First-principles data

An O atom (bonded to 2 Ga and 1 Zn at 1.80 to 2.00 Å) in amorphous InGaZnO4 (defect-free, quenched sample 4) was studied in HSE06 on r2SCAN geometries (remark: such values missed their lab check; a learned potential made the glass), where its ¹⁷O C_Q equals 5.91 MHz.